We ran r²SCAN0 on K4Nb2S11 in Pca21 (on the r2SCAN+rVV10 structure) and found that its calculated minimum direct energy gap is 3.18 eV.